DFT results

crystal & symmetry & case & theory & remark & result \\
\hline
MoP & P$\bar{6}$m2 & freestanding 1.13 nm thick membrane with (11$\bar{2}$0) surface orientation, made, 7 layers of atoms, upper face decorated with ordered fluorine adatoms (5.6 nm⁻²), J ∥ [1$\bar{1}$00], T = 300 K & PBEsol + non-self-consistent spin-orbit coupling on rescaled r2SCAN geometries & not checked against measurements; functionals differ widely on its moments & Sharvin conductance per unit width 3.09 G₀/nm; ballistic conductance per unit area 0.213 ×10¹⁵ S/m²; ballistic G/A as a fraction of the bulk value 0.344; conductivity normalised by its bulk value at the same constant τ 0.0879; ballistic conductance ratio G/G$_{clean}$ (same crystallographic direction) 0.906 \\
Re & P6$_{3}$/mmc & freestanding 1.12 nm thick membrane with (0001) surface orientation, made, at 300 K, for charge transport in the [11$\bar{2}$0] direction in a slab of 5 atomic planes & PBEsol + non-self-consistent spin-orbit coupling on rescaled r2SCAN geometries & not checked against measurements & G$_{ball}$/W (ΔE$_{F}$ = -0.2 eV) 16.2 G₀/nm; G$_{ball}$/W (ΔE$_{F}$ = -0.1 eV) 16.9 G₀/nm; G$_{ball}$/W (ΔE$_{F}$ = +0.1 eV) 17.1 G₀/nm; G$_{ball}$/W (ΔE$_{F}$ = +0.2 eV) 16.7 G₀/nm \\